[DD-PBE0 on HSE06 geometries] wurtzite AlN (space group P63mc), manganese substitutional on aluminum, charge 0, spin 2, about C3v symmetry, nucleus: Al with 4 N at 1.89 to 1.90 Å, 4.35 Å from the atom with the most spin, mean of 3 alike: quadrupole coupling eQVzz/h of ²⁷Al = 1.60 MHz, net spin on the atom (in its Voronoi cell) = 0.000 electrons